Computed values

CH₄ adsorbed on Cl-terminated Si(111), with one Cl on each top Si atom, 0.87 intact molecules per nm² by r²SCAN+rVV10 → shortest adsorbate-surface H(ads)···Cl(surf) contact (non-bonded) 3.27 Å, largest-magnitude change in C-H bond length on adsorption (signed) 0.001 Å